Computed values

amorphous indium gallium zinc oxide with an atomic ratio of In:Ga:Zn = 2:1:1, In atom (bonded to 6 O at 2.11 to 2.43 Å), defect-free, quenched sample 8; LAK on r²SCAN geometries (remark: such values missed their lab check, which had only other elements; a learned potential made the glass); ¹¹⁵In quadrupolar coupling constant C_Q -262 MHz
V_O–NH complex near the HfO2/Si(001) interface, 0.3 Å into the amorphous HfO2 from interface 1, the upper (001) face of Si against HfO2; HISS (remark: one site in one model; the passivant doesn't stay bonded at the defect; includes a wider rearrangement of the stack; its depth differs with its charge; the same calculation in HSE06 missed its lab check); Fermi energy relative to the Si VBM at which charge states +2 and 0 are equally stable 1.23 eV
OH-terminated m-HfO2(-111) (terminal OH: 2.3 nm⁻², bridging OH: 2.3 nm⁻²), O atom (bonded to C, and to 2 Hf of the surface) of intact adsorbed Cr(CO)6, coverage 0.76 per nm²; r²SCAN+rVV10 (remark: a bond of the surface opens); bond distance R(O–C) 1.32 Å; smallest r(O–Hf) to a substrate atom 2.11 Å; d_max(O–Hf) to the surface 2.29 Å; height above the topmost non-hydrogen atom of the adsorbate-free surface -0.7 Å
MgO (Fm-3m), Hf on Mg's site, net spin 0 μB at charge +2 and 1 μB at charge +1; DD-r²SCAN (remark: the carrier changes its orbital on the way; such barriers missed their lab check, and real ones can be far lower); Marcus-theory energy barrier to electron capture, initial charge +2 0.07 eV